Computed values

zinc-blende indium arsenide (F-43m), Mg_In, in the growth that favours it most by r2SCAN+rVV10 with HSE06 band edges → formation energy (EF = Eg/2) 0.60 eV
spinel Y2MgS4, Ni_Mg, in the growth that favours it most by r2SCAN with HSE06 band edges → defect formation energy of the -2 charge state for EF at the valence band edge 6.74 eV
Mg7Zr(103) (I4/mmm), top layer a half-occupied layer of Mg, then Mg and Mg by DFT (r2SCAN) → azimuthally averaged tensile surface stress 0.4 N/m
Ag2SnTe2S(100) (Cmc2_1), top layer Te, then Ag, from the bulk band edges by hybrid DFT (HSE06) → valence band maximum below the vacuum level 5.32 eV
HfO2 (Pca21), Zr on Hf's site next to interstitial O by hybrid DFT (HSE06) (remark: the host may rearrange around Zr_Hf–O_i(+2)) → metastable E(2+/+) - E_VBM 1.01 eV, metastable E_CBM - E(2+/+) 5.08 eV
indium gallium zinc oxide (R3m), Si_Ga by r2SCAN with HSE06 band edges (remark: further charges may be stable) → E_CBM - E(+/0) 0.03 eV
Bi0.467Sb1.533Te3 (R-3m), random alloy by r2SCAN+rVV10 → E_form -0.17 eV per atom
MgCuAs (P4/nmm), Va_Mg by hybrid DFT (HSE06) → E(0/−) - E_VBM 0.00 eV, E_CBM - E(0/−) 0.23 eV, E(−/2−) - E_VBM 0.02 eV, E_CBM - E(−/2−) 0.21 eV
HfRh4Zn2Si(001) (P4/mmm), top layer a half-occupied layer of ZnSi, then 2 Rh by DFT (r2SCAN) → work function 4.42 eV
K4HgAs2(10-14) (R-3m), top layer K, then As, from the bulk band edges by hybrid DFT (HSE06) → valence band maximum below the vacuum level 3.02 eV
orthorhombic bismuth tungstate (Pca2_1), self-trapped hole (STH) by DFT (r2SCAN) → trapping energy E_trap 0.32 eV, level position above the VBM 1.02 eV, structural distortion energy ΔE_dist 0.70 eV
PbxAg1−xSe (x = 0.867) (Fm-3m), random-alloy phase by r2SCAN+rVV10 → alloy formation energy relative to the end members 29.6 meV atom⁻¹, ΔH_mix/[x(1 − x)] 0.513 eV per shared site, total spin moment per atom 0.00 μB per atom, D_calc 8.19 g/cc, volume expansion relative to Vegard's rule 0.1 %
ordered Sr0.5Ca0.5Se(10-14) (R-3m), top layer SrCaSe2, then SrCaSe2, from the bulk band edges by r2SCAN+rVV10 → valence band maximum below the vacuum level 4.84 eV
Bi6Cr2O15 (Ccc2), (110) surface, ending in O over Cr, O, O, O, Bi, O and Bi, from the bulk band edges by DFT (r2SCAN) → valence band maximum below the vacuum level 8.10 eV
Ta6O13(TeO3)2 (P6_3/m) by r2SCAN+rVV10 → nearest atom-pair distance across the interlayer gap 2.67 Å
ordered Ba0.5Ca0.5IrSi (P4mm) by r2SCAN+rVV10 → Ba local moment 0.03 μ_B